- SrSb2O4 in C2/m, #12: r²SCAN+D3(BJ) directional harmonic mean hole mass ⟨1/mh*⟩⁻¹ 1.733 mₑ